Calculated properties

Within GGA-PBEsol, NiAl in Pm3̄m, cubic (pure shear stress on the (123) plane in the [1̄1̄1] direction) is found to have a true (Cauchy) shear stress when sheared by 1.4% of 0.69 GPa, a true (Cauchy) shear stress when sheared by 3.5% of 1.58 GPa, a true (Cauchy) shear stress when sheared by 7% of 2.83 GPa, a true (Cauchy) shear stress when sheared by 10.5% of 3.87 GPa, a true (Cauchy) shear stress when sheared by 14% of 4.76 GPa and a true (Cauchy) shear stress when sheared by 17.5% of 5.54 GPa. BN in F4̄3m, cubic (pure shear stress on the (111) plane in the [112̄] direction) was studied in GGA-PBEsol, where its true (Cauchy) shear stress when sheared by 21% equals 52.7 GPa, its true (Cauchy) shear stress when sheared by 24.5% equals 57.8 GPa, its true (Cauchy) shear stress when sheared by 28% equals 62.0 GPa, its true (Cauchy) shear stress when sheared by 31.5% equals 65.3 GPa, its true (Cauchy) shear stress when sheared by 35% equals 67.7 GPa and its true (Cauchy) shear stress when sheared by 35.9% equals 67.7 GPa. MgO in Fm3̄m, cubic (pure shear stress on the (001) plane in the [100] direction) was studied in r²SCAN, where its true (Cauchy) shear stress when sheared by 1.4% equals 2.23 GPa, its true (Cauchy) shear stress when sheared by 3.5% equals 5.56 GPa, its true (Cauchy) shear stress when sheared by 7% equals 11.1 GPa, its true (Cauchy) shear stress when sheared by 10.5% equals 16.4 GPa, its true (Cauchy) shear stress when sheared by 14% equals 21.4 GPa and its true (Cauchy) shear stress when sheared by 17.5% equals 25.8 GPa. Within GGA-PBEsol, AlN in P6₃mc, hexagonal (wurtzite phase, under pure shear stress on the (112̄2) plane in the [1̄1̄23] direction) is found to have a true (Cauchy) shear stress when sheared by 21% of 18.9 GPa, a true (Cauchy) shear stress when sheared by 22.9% of 19.0 GPa, a true (Cauchy) shear stress when sheared by 24.5% of 18.9 GPa, a true (Cauchy) shear stress when sheared by 26.2% of 18.4 GPa and a true (Cauchy) shear stress when sheared by 28% of 17.5 GPa. Within r²SCAN, Al in Fm3̄m, cubic (pure shear stress on the (110) plane in the [11̄0] direction) is found to have a true (Cauchy) shear stress when sheared by 1.4% of 0.53 GPa, a true (Cauchy) shear stress when sheared by 3.5% of 1.34 GPa, a true (Cauchy) shear stress when sheared by 7% of 2.67 GPa, a true (Cauchy) shear stress when sheared by 10.5% of 3.82 GPa, a true (Cauchy) shear stress when sheared by 14% of 4.79 GPa and a true (Cauchy) shear stress when sheared by 17.5% of 5.77 GPa. Within RPBE, an ordered substitutional alloy with Bi occupying 1/16 of the Si sites in Si in Fd3̄m, cubic (charge-neutral Si₁₅Bi cell with F4̄3m symmetry, sheared on the (111) plane in the [112̄] direction, remaining stresses relaxed to zero) is found to have a true (Cauchy) shear stress when sheared by 21% of 5.33 GPa, a true (Cauchy) shear stress when sheared by 24.5% of 5.83 GPa, a true (Cauchy) shear stress when sheared by 28% of 6.01 GPa, a true (Cauchy) shear stress when sheared by 31.5% of 6.06 GPa, a true (Cauchy) shear stress when sheared by 35% of 6.10 GPa and a true (Cauchy) shear stress when sheared by 38.5% of 6.05 GPa. Within GGA-PBEsol, HfO₂ in P2₁/c, monoclinic (shear along [1̄00] on (011) with the remaining stresses relaxed, baddeleyite cell with a < b < c and β = 100°) is found to have a true (Cauchy) shear stress when sheared by 16.3% of 16.7 GPa, a true (Cauchy) shear stress when sheared by 16.9% of 16.8 GPa, a true (Cauchy) shear stress when sheared by 17.5% of 16.2 GPa and a true (Cauchy) shear stress when sheared by 21% of 8.34 GPa. GaAs in F4̄3m, cubic (pure shear stress on the (111) plane in the [1̄1̄2] direction) was studied in GGA-PBEsol, where its true (Cauchy) shear stress when sheared by 21% equals 7.92 GPa, its true (Cauchy) shear stress when sheared by 24.5% equals 8.70 GPa, its true (Cauchy) shear stress when sheared by 26.9% equals 8.85 GPa, its true (Cauchy) shear stress when sheared by 28% equals 8.85 GPa, its true (Cauchy) shear stress when sheared by 29.8% equals 8.64 GPa and its true (Cauchy) shear stress when sheared by 31.5% equals 8.15 GPa. RuAl in Pm3̄m, cubic ((110)[001] shear superimposed on a constant hydrostatic tensile stress of 2 GPa, other stress components relaxed, stress and strain relative to the hydrostatic state) was studied in GGA-PBEsol (remark: past the first instability in r2SCAN), where its true (Cauchy) shear stress when sheared by 21% equals 17.9 GPa, its true (Cauchy) shear stress when sheared by 22.5% equals 17.9 GPa, its true (Cauchy) shear stress when sheared by 24.5% equals 17.8 GPa and its true (Cauchy) shear stress when sheared by 28% equals 17.3 GPa. Within GGA-PBEsol, Cu in Fm-3m (in shear on (110) along [001], other stresses relaxed) is found to have a true (Cauchy) shear stress when sheared by 1.4% of 1.30 GPa, a true (Cauchy) shear stress when sheared by 3.5% of 3.24 GPa, a true (Cauchy) shear stress when sheared by 7% of 6.37 GPa, a true (Cauchy) shear stress when sheared by 10.5% of 9.24 GPa, a true (Cauchy) shear stress when sheared by 14% of 11.8 GPa and a true (Cauchy) shear stress when sheared by 17.5% of 14.0 GPa. Nb in Im-3m (in shear on (123) along [11-1], other stresses relaxed) was studied in r²SCAN, where its true (Cauchy) shear stress when sheared by 1.4% equals 0.38 GPa. HfN in Fm3̄m, cubic (pure shear stress on the (001) plane in the [110] direction) was studied in GGA-PBEsol, where its true (Cauchy) shear stress when sheared by 35% equals 28.8 GPa. Within GGA-PBEsol, Mo in Im-3m (in shear on (001) along [100], other stresses relaxed) is found to have a true (Cauchy) shear stress when sheared by 1.4% of 1.52 GPa, a true (Cauchy) shear stress when sheared by 3.5% of 3.73 GPa, a true (Cauchy) shear stress when sheared by 7% of 7.47 GPa, a true (Cauchy) shear stress when sheared by 10.5% of 11.3 GPa, a true (Cauchy) shear stress when sheared by 14% of 14.9 GPa and a true (Cauchy) shear stress when sheared by 17.5% of 18.2 GPa. TaN in P6̄m2, hexagonal (WC-type, (0001)[11̄00] shear under a constant hydrostatic pressure of 8 GPa, other stress components relaxed, stress and strain relative to the hydrostatic state) was studied in GGA-PBEsol, where its true (Cauchy) shear stress when sheared by 1.4% equals 3.83 GPa, its true (Cauchy) shear stress when sheared by 3.5% equals 9.52 GPa, its true (Cauchy) shear stress when sheared by 7% equals 18.5 GPa, its true (Cauchy) shear stress when sheared by 10.5% equals 26.3 GPa, its true (Cauchy) shear stress when sheared by 12.2% equals 29.0 GPa and its true (Cauchy) shear stress when sheared by 14% equals 30.9 GPa. Within r²SCAN, SiO₂ in P3₁21, trigonal (alpha-quartz form, pure shear stress on (011̄1) along [21̄1̄0], cell otherwise relaxed) (remark: the indices depend on the axes' setting, which may be turned 180° about c from the usual one) is found to have a true (Cauchy) shear stress when sheared by 1.4% of 0.40 GPa, a true (Cauchy) shear stress when sheared by 3.5% of 1.03 GPa, a true (Cauchy) shear stress when sheared by 7% of 2.17 GPa, a true (Cauchy) shear stress when sheared by 10.5% of 3.58 GPa, a true (Cauchy) shear stress when sheared by 14% of 5.37 GPa and a true (Cauchy) shear stress when sheared by 17.5% of 7.48 GPa. Within RPBE, La₂O₃ in P3̄m1, trigonal (A-type structure, in shear on (0001) along [-12-10], other stresses relaxed) (remark: the indices depend on the axes' setting, which may be turned 180° about c from the usual one) is found to have a true (Cauchy) shear stress when sheared by 1.4% of 0.24 GPa, a true (Cauchy) shear stress when sheared by 3.5% of 0.62 GPa, a true (Cauchy) shear stress when sheared by 7% of 1.29 GPa, a true (Cauchy) shear stress when sheared by 10.5% of 1.97 GPa, a true (Cauchy) shear stress when sheared by 14% of 2.53 GPa and a true (Cauchy) shear stress when sheared by 17.5% of 2.92 GPa.